Calculated properties

added argon atom in amorphous WN, in one cell, at the highest saddle of the easiest endless path, with nearby atoms W 2.22, N 2.35, N 2.41, W 2.47, N 2.54 Å away; r²SCAN (remark: a learned potential made the glass; no mode is imaginary here, as the unstable one also moves the host); vibrational frequency of Ar in the fixed host (lowest of three modes) 187 cm⁻¹; vibrational frequency of Ar in the fixed host (middle of three modes) 281 cm⁻¹; vibrational frequency of Ar in the fixed host (highest of three modes) 477 cm⁻¹